* PdTeSe(0 1 0) surface (space group P21/c, No. 14), d_slab = 6.4 Å: DFT (PBE) mean distance to the closest neighbouring atom 2.603 Å, film thickness (nucleus to nucleus) 5.059 Å, minimum nearest-neighbour distance 2.471 Å